DFT results

HCl/Cu2O(111) (14.5 molecules nm⁻² adsorbed on the clean surface), 1.24 nm² cell; r2SCAN+rVV10 (remark: a rebuilt layer, which a real surface needn't reach; from a provisional projection); mean ICOHP of the intact back bonds to Cu, O before the modification (surface Cu bonded to 1 Cl of the added atoms): -1.07 eV; mean ICOHP of the intact back bonds to Cu, O after the modification (surface Cu bonded to 1 Cl of the added atoms): -1.09 eV